{"compound": "hcp Zn", "space_group": "P63/mmc", "system": "+3% biaxial strain in the (11-20) plane", "method": "DFT (PBEsol)", "bulk resistivity at room temperature [micro-ohm cm]": 10.0, "lab value": "unstrained Zn (P63/mmc): resistivity 6.1 μΩ cm (293 K, commercial zinc, about 0.1% Pb)"}